non-spin-polarized r²SCAN+rVV10//rev-vdW-DF2 predicts that the surface reaction CH2CCHCCH2_ads → CH2CCHCCH_ads + H_ads on single-crystal Mo(111) (remark: the same calculation in rev-vdW-DF2 missed its lab check; these minima needn't be the lowest) has a forward activation energy from the local minimum immediately preceding the transition state of 0.122 eV and a reverse barrier from the local minimum just after the transition state of 0.298 eV.
non-spin-polarized r²SCAN+rVV10//rev-vdW-DF2 predicts that the reaction CH3I* → CH3* + I* on C49-TiSi2(021) (remark: the same calculation in rev-vdW-DF2 missed its lab check; these minima needn't be the lowest) has a forward activation energy from the local minimum immediately preceding the transition state of 0.627 eV and a reverse barrier from the local minimum just after the transition state of 2.460 eV.
non-spin-polarized r²SCAN+rVV10//rev-vdW-DF2 in VASP predicts that the surface reaction PH2_ads → PH_ads + H_ads on single-crystal Ru(0001) (remark: the same calculation in rev-vdW-DF2 missed its lab check; these minima needn't be the lowest) has a forward activation energy from the local minimum immediately preceding the transition state of 0.008 eV and a reverse barrier from the local minimum just after the transition state of 0.974 eV.
non-spin-polarized r²SCAN+rVV10//rev-vdW-DF2 gives the surface reaction RhCl(CO)2* + B* ⟶ Rh(CO)2* + BCl* on the Rh(211) slab (remark: the same calculation in rev-vdW-DF2 missed its lab check; these minima needn't be the lowest) a forward activation energy from the local minimum immediately preceding the transition state of 0.344 eV and a reverse barrier from the local minimum just after the transition state of 0.063 eV.
non-spin-polarized r²SCAN+rVV10//rev-vdW-DF2 gives Al(C2H5)3* dissociation into Al(C2H5)2* and C2H5* on the RhAl(110) surface (remark: the same calculation in rev-vdW-DF2 missed its lab check; these minima needn't be the lowest) a forward activation energy from the local minimum immediately preceding the transition state of 0.091 eV and a reverse barrier from the local minimum just after the transition state of 0.129 eV.
non-spin-polarized r²SCAN+rVV10//rev-vdW-DF2 in VASP predicts that the reaction TaNF3* → TaNF2* + F* on ε-TaN(10-11) (remark: the same calculation in rev-vdW-DF2 missed its lab check; these minima needn't be the lowest) has a forward activation energy from the local minimum immediately preceding the transition state of 0.604 eV and a reverse barrier from the local minimum just after the transition state of 0.383 eV.
non-spin-polarized r²SCAN+rVV10//rev-vdW-DF2 gives the surface reaction CCCHCHCHCHCHO* + O* ⟶ CCCHCHCHCHCO* + OH* on the Cu(111) slab (remark: the same calculation in rev-vdW-DF2 missed its lab check; these minima needn't be the lowest) a forward activation energy from the local minimum immediately preceding the transition state of 1.394 eV and a reverse barrier from the local minimum just after the transition state of 0.609 eV.
non-spin-polarized r²SCAN+rVV10//rev-vdW-DF2 predicts that the reaction C2* → 2 C* on CoAl(110) (remark: the same calculation in rev-vdW-DF2 missed its lab check; these minima needn't be the lowest) has a forward activation energy from the local minimum immediately preceding the transition state of 0.775 eV and a reverse barrier from the local minimum just after the transition state of 0.562 eV.
non-spin-polarized r²SCAN+rVV10//rev-vdW-DF2 gives the reaction CCCC* → CCC* + C* on PtSi(011) (remark: the same calculation in rev-vdW-DF2 missed its lab check; these minima needn't be the lowest) a forward activation energy from the local minimum immediately preceding the transition state of 3.149 eV and a reverse barrier from the local minimum just after the transition state of 0.691 eV.